DFT-r2SCAN predicts that a freestanding (110) thin film (t = 0.63 nm) of Al1 Rh1 (space group Pm-3m, #221) (3 atomic layers thick, top surface covered by an ordered nitrogen overlayer at 8 atoms nm⁻², T = 300 K, current ∥ [1-10]) (remark: not checked against measurements; magnetic here, unlike the bulk, perhaps spuriously; functionals differ widely on its moments; the adsorbed layer is unstable against desorbing as molecules) has a ballistic conductance per width (Fermi level shifted by -0.2 eV) of 4.87 G₀/nm, a ballistic conductance per width (Fermi level shifted by -0.1 eV) of 4.35 G₀/nm, a ballistic conductance per width (Fermi level shifted by +0.1 eV) of 3.81 G₀/nm and a ballistic conductance per width (Fermi level shifted by +0.2 eV) of 3.39 G₀/nm. RPBE on rescaled r2SCAN geometries gives a free-standing 1.21 nm thick (100) film of NbAs (space group I41md) (7 atomic layers, 300 K, current along [010]) (remark: not checked against measurements; functionals differ widely on its moments; very sensitive to the Fermi level) a ballistic conductance per width (Fermi level shifted by -0.2 eV) of 4.97 G₀/nm, a ballistic conductance per width (Fermi level shifted by -0.1 eV) of 5.28 G₀/nm, a ballistic conductance per width (Fermi level shifted by +0.1 eV) of 3.07 G₀/nm and a ballistic conductance per width (Fermi level shifted by +0.2 eV) of 3.41 G₀/nm. PBEsol on rescaled r2SCAN geometries predicts that a freestanding (100) thin film (t = 1.02 nm) of Al3 Sc1 (space group Pm-3m, #221) (5 atomic layers, Al-terminated on both sides, ordered H adlayer of 6 atoms/nm² on the top surface, T = 300 K, transport along [010]) (remark: not checked against measurements) has a ballistic conductance per width (Fermi level shifted by -0.2 eV) of 6.18 G₀/nm, a ballistic conductance per width (Fermi level shifted by -0.1 eV) of 7.51 G₀/nm, a ballistic conductance per width (Fermi level shifted by +0.1 eV) of 7.46 G₀/nm and a ballistic conductance per width (Fermi level shifted by +0.2 eV) of 7.26 G₀/nm. RPBE on rescaled r2SCAN geometries gives a freestanding (111) thin film (t = 0.62 nm) of Cu (space group Fm-3m, #225) (3 atomic layers thick, top surface covered by an ordered fluorine overlayer at 9 atoms nm⁻², T = 300 K, current ∥ [1-21]) (remark: not checked against measurements) a ballistic conductance per width (Fermi level shifted by -0.2 eV) of 7.37 G₀/nm, a ballistic conductance per width (Fermi level shifted by -0.1 eV) of 7.46 G₀/nm, a ballistic conductance per width (Fermi level shifted by +0.1 eV) of 7.25 G₀/nm and a ballistic conductance per width (Fermi level shifted by +0.2 eV) of 7.51 G₀/nm. DFT-r2SCAN predicts that a free-standing 1.94 nm thick (100) film of RuAl (space group Pm-3m) (13 atomic layers, both faces Al-terminated, 300 K, current along [011]) (remark: not checked against measurements) has a ballistic conductance per width of 25.3 G₀/nm, a ballistic conductance per cross-sectional area of 1.01 ×10¹⁵ S/m², a ratio to the bulk's ballistic conductance per area of 0.744 and a ratio to the bulk's conductivity (at the same constant relaxation time) of 0.749. PBEsol on rescaled r2SCAN geometries gives a free-standing 1.24 nm thick (110) film of RuSi (space group Pm-3m) (6 atomic layers, 300 K, current along [1-10]) (remark: not checked against measurements) a ballistic conductance per width of 7.78 G₀/nm, a ballistic conductance per cross-sectional area of 0.488 ×10¹⁵ S/m², a ratio to the bulk's ballistic conductance per area of 1.08 and a ratio to the bulk's conductivity (at the same constant relaxation time) of 0.823. RPBE on rescaled r2SCAN geometries predicts that a freestanding (111) thin film (t = 1.98 nm) of Si2 Ti1 (space group Fddd, #70) (32-atomic-layer slab, Si termination on both sides, each truncated 0.28 Å above the underlying Si layer, current in the [10-1] direction at 300 K, axes chosen so that a < b < c) (remark: not checked against measurements; partly reconstructed from the ideal cut) has a ballistic conductance per width (Fermi level shifted by -0.2 eV) of 11.9 G₀/nm, a ballistic conductance per width (Fermi level shifted by -0.1 eV) of 12.1 G₀/nm, a ballistic conductance per width (Fermi level shifted by +0.1 eV) of 9.33 G₀/nm and a ballistic conductance per width (Fermi level shifted by +0.2 eV) of 8.84 G₀/nm. DFT-r2SCAN predicts that a free-standing 0.67 nm thick (100) film of NbP (space group I41md) (4 atomic layers, 300 K, current along [010]) (remark: not checked against measurements) has a ballistic conductance per width (Fermi level shifted by -0.2 eV) of 3.38 G₀/nm, a ballistic conductance per width (Fermi level shifted by -0.1 eV) of 3.18 G₀/nm, a ballistic conductance per width (Fermi level shifted by +0.1 eV) of 4.43 G₀/nm and a ballistic conductance per width (Fermi level shifted by +0.2 eV) of 3.30 G₀/nm.